DFT results

With r2SCAN meta-GGA, we obtain for Cl at the Ru(0001)/β-Si3N4(0001) coincidence interface (one solute atom per 1.58 nm², matched at 25:3 surface cells, rotated by 30°, Si3N4 strained by 2.6% and 2.6%) (remark: not checked against measurements; an idealized interface, with no sites tried inside the Si3N4; includes a transfer of charge that parted faces wouldn't have) a free-surface segregation energy from a substitutional site in bulk Ru (negative if bound) (solute on the Si3N4 fracture surface) of -5.97 eV.

With detailed balance with unit sticking on rev-vdW-DF2, we obtain for SiClI3 on Si-terminated MnP-type RhSi(011), axes b < a < c (remark: this method missed its lab check on binding energies; some starts fell apart, so it may be short-lived) a log10 of the desorption rate constant in s⁻¹ (200 °C) of 7.4, a log10 of the desorption rate constant in s⁻¹ (300 °C) of 9.0 and a log10 of the desorption rate constant in s⁻¹ (400 °C) of 10.1.

Calculations on an O atom (bonded to 2 In and 1 Ga; 2.73 Å from the defect) at interstitial H (charge -1; as H on metal; nearest metals Ga at 1.5 Å, Ga at 2.1 Å, In at 2.8 Å, Ga at 2.8 Å and In at 2.9 Å) in amorphous In-Ga oxide (In:Ga = 1:2) with LAK on r²SCAN geometries (remark: such values missed their lab check; a learned potential made the glass; usually not the lowest form at this charge) yield a quadrupole coupling C_Q of ¹⁷O of 4.03 MHz.

Calculations on an O atom (neighbours Ga at 1.86 Å (which has 4 O), Ga at 1.89 Å (3 O), Ga at 1.97 Å (4 O); 2.46 Å from the defect) at an O vacancy (charge +1; the missing O was bonded to 2 Ga and 2 Zn; nearest metals Ga at 1.8 Å, Ga at 2.0 Å, Zn at 2.5 Å, Zn at 2.5 Å and Zn at 2.8 Å) in a-GaZnO (Ga:Zn = 2:1) with r2SCAN meta-GGA (remark: not checked against measurements; a learned potential made the glass; this form is never the stable one in HSE06) yield an isotropic ¹⁷O hyperfine coupling of -172 MHz, a principal ¹⁷O hyperfine value (smallest in size) of -161 MHz, a principal ¹⁷O hyperfine value (middle in size) of -162 MHz and a principal ¹⁷O hyperfine value (largest in size) of -194 MHz.

With RPBE//rev-vdW-DF2, we obtain for the reaction cyclo[C(CH2CH3)CH2CHCHCHCH]* → PhEt* + H* on Mo(110) (PhEt: ethylbenzene) (remark: not checked against measurements) a reaction energy (each species adsorbed separately) of -1.03 eV.

Calculations on H3O⁺-assisted hydrolysis of SiF3–OSi(OH)3 (a cluster mimicking SiO2) at the Si–O bond in water (3 further explicit waters, etchant at 1 mol/L, associative path) with DLPNO-CCSD(T)/CBS//B3LYP-D4 plus ωB97M-V/SMD solvation (remark: this method missed its lab check; probably too high, as the hydronium must stay beside the bond) yield a Gibbs energy of the third intermediate relative to the separated reactants (adduct, 25 °C) of 71.9 kJ/mol, a Gibbs energy of the fourth transition state relative to the separated reactants (Si-O breaks, 25 °C) of 75.6 kJ/mol and a Gibbs energy of the product complex relative to the separated reactants (25 °C) of 55.9 kJ/mol.

Calculations on the gas-phase reaction La(nacnac)3 → La(nacnac)2 + nacnac (nacnac: N,N'-dimethyl-2,4-pentanediiminato) with ωB97M(2)//PBE0-D3(BJ) (remark: not checked against measurements; the functionals disagree widely) yield a bond dissociation enthalpy at 298 K of 455.8 kJ/mol.

Calculations on a free-standing 0.64 nm diameter [100] nanowire of Rh (Fm-3m) (9 atoms per repeat) with r2SCAN meta-GGA (remark: magnetic here, unlike the bulk, perhaps spuriously; functionals differ widely on its moments) yield a density of states at the Fermi level of 1.59 states/(eV atom).